Computed values

Crystal, Symmetry, Theory, Remark, ΔHf [eV atom⁻¹]
SnC, P63mc, vdW-DF2, doubtful: it includes the strain energy of another functional's geometry, 0.9
Pd2GeSi, P21, DFT-LDA, doubtful: it includes the strain energy of another functional's geometry, -0.4
Au2In, I4/mmm, LAK, -, -0.2
ZrHf3Si2Ge2, Pm, SevenNet-l3i5 (machine-learned potential), -, -0.8
ZrMoO5, I4mm, DFT (PBEsol), -, -2.5
Ge2SSe, P21/c, DFT (PBEsol), doubtful: it includes the strain energy of another functional's geometry, -0.3
K3MnAs2, Ibam, DFT (PBE), -, -0.3
SnZn3O4, P3m1, DFT (PBEsol), -, -1.3
Ti5TaC6, C2/m, DFT-LDA, doubtful: it includes the strain energy of another functional's geometry, -0.9
Ba2HfZrS6, P-3m1, RPBE, doubtful: it includes the strain energy of another functional's geometry, -1.7
SbNbS4, Cm, PBE+D3(BJ), -, -0.6
AuCrSe2, P-3m1, PET-OMat-S (machine-learned potential), -, -0.2